Calculated properties

According to r²SCAN+rVV10, Mg2Be6Te3Se5 (Pm) has an enthalpy of formation of -0.85 eV atom⁻¹.
At the DFT-r2SCAN level, Ti9O2N8 (R-3m) shows an enthalpy of formation of -2.13 eV atom⁻¹.
At the r²SCAN+rVV10 level, Mn2SnO6 (P-31m) shows an enthalpy of formation of -2.04 eV atom⁻¹.
At the r²SCAN+rVV10 level, GdHfW3(N2)(N3)23 (P1) shows an enthalpy of formation of 0.41 eV atom⁻¹.
At the DFT-r2SCAN level, BaThRe4Si4C2 (P4/mmm) shows an enthalpy of formation of -0.30 eV atom⁻¹.
At the DFT-r2SCAN level, Ba2PbHf2O7 (P4/nmm) shows an enthalpy of formation of -3.16 eV atom⁻¹.
At the DFT-r2SCAN level, KNaBaCu4O8 (Pmmn) shows an enthalpy of formation of -1.26 eV atom⁻¹.
According to DFT-r2SCAN, MnCo5Pt4 (C2) has an enthalpy of formation of -0.19 eV atom⁻¹.
At the DFT-r2SCAN level, indium(II) sulfide (Pnnm) shows an enthalpy of formation of -0.70 eV atom⁻¹. Experiment gives it a formation enthalpy of -33.6 kcal/mol, or -0.729 eV/atom (298 K, combustion calorimetry).
According to DFT-r2SCAN, Sc3Hf2TiC4 (P-3m1) has an enthalpy of formation of -0.79 eV atom⁻¹.
At the r²SCAN+rVV10 level, BaIr2B2 (I4/mmm) shows an enthalpy of formation of -0.58 eV atom⁻¹.
According to DFT-r2SCAN, SrIrO3 (Pnma) (non-spin-polarized) has an enthalpy of formation of -1.79 eV atom⁻¹.
According to DFT-r2SCAN, Pd3AuN (Pm-3m) has an enthalpy of formation of 0.14 eV atom⁻¹.
According to DFT-r2SCAN, Be4BPS4 (R3m) has an enthalpy of formation of -0.99 eV atom⁻¹.
According to r²SCAN+rVV10, TlSc3S5 (P21/m) has an enthalpy of formation of -1.94 eV atom⁻¹.
According to DFT-r2SCAN, CaZrSiS2 (P4/nmm) has an enthalpy of formation of -1.63 eV atom⁻¹.
According to DFT-r2SCAN, Sc3HfCu8 (P4/mmm) has an enthalpy of formation of -0.23 eV atom⁻¹.
According to r²SCANh, Sr3Bi2Al2O3 (P63) has an enthalpy of formation of -2.18 eV atom⁻¹.
At the r²SCAN+U level, NaLiCa2Mn2V4(PO4)6 (C2/m) shows an enthalpy of formation of -2.60 eV atom⁻¹.
At the r²SCAN+rVV10 level, Zn19SnTe20 (P-4) (no spin) shows an enthalpy of formation of -0.48 eV atom⁻¹.
According to DFT-PBEsol, Y5Ag2Bi (I4/mcm) has an enthalpy of formation of -0.44 eV atom⁻¹.
At the DFT-r2SCAN level, HfTi2AlC2 (P63/mmc) shows an enthalpy of formation of -0.88 eV atom⁻¹.
According to DFT-r2SCAN, ScZrNi (P4/mbm) has an enthalpy of formation of -0.26 eV atom⁻¹.
According to DFT-r2SCAN, Cu2VBr5 (I4/m) has an enthalpy of formation of -0.71 eV atom⁻¹.
At the DFT-r2SCAN level, ScAg3Hg2 (P-62m) shows an enthalpy of formation of -0.17 eV atom⁻¹.
At the DFT-r2SCAN level, Tl3Sc5O12 (R-3) shows an enthalpy of formation of -2.66 eV atom⁻¹.
At the DFT-r2SCAN level, MgZr (Pbcm) shows an enthalpy of formation of 0.03 eV atom⁻¹.
At the DFT-r2SCAN level, Be2Ge2AsP3 (Pc) shows an enthalpy of formation of -0.31 eV atom⁻¹.
According to DFT-r2SCAN, K2Ge2SiO7 (P21) has an enthalpy of formation of -2.21 eV atom⁻¹.
According to r²SCAN+rVV10, Cu3TiTe4 (P-43m) has an enthalpy of formation of -0.37 eV atom⁻¹.
According to DFT-r2SCAN, MgWN2 (P-6m2) has an enthalpy of formation of -0.95 eV atom⁻¹.
According to r²SCAN+rVV10, BaHgTe2 (P21/c) has an enthalpy of formation of -1.09 eV atom⁻¹.